* zinc blende AsGa, pair made of an arsenic-on-gallium antisite and a gallium-on-arsenic antisite, charge +1, spin 1/2, about Cs symmetry, nucleus: As with 4 Ga at 2.44 to 2.48 Å, 3.98 Å from the atom with the most spin, mean of 2 alike: HSE06 (remark: probably depends on the cell's size; sensitive to the k-mesh) ⁷⁵As NQCC 16.2 MHz, EFG asymmetry (Vxx − Vyy)/Vzz 0.59, N↑ − N↓ in the atom's Voronoi cell 0.071 electrons, site-projected net spin of s character (PAW sphere) 0.003 electrons, p contribution to the site's PAW-sphere spin magnetisation 0.039 electrons, Nd↑ − Nd↓ in the atom's PAW sphere 0.001 electrons